W₃Ta₃B₄ (#8), point defect Cl_B (site 1 of 3), substitution level 1/12 | HSE06 | substitution energy: 6.20 eV
VNb₂Ta₃C₆ (#12) | r²SCAN | density of states within about 0.4 eV of the Fermi level: 0.395 states/eV per atom
In₂NP (#156), point defect C_P (site 1 of 2), substitution level 1/8 | r²SCAN | lattice constant a: 3.806 Å | lattice constant c: 12.57 Å | mean distance from the doped site to its 4 nearest neighbours: 2.183 Å | change in volume per atom: -2.960 %
Ba3NiN2O (P4/mmm), neutral Ba interstitial, 28-atom cell, from the pure elements | PBEsol | formation energy: 2.78 eV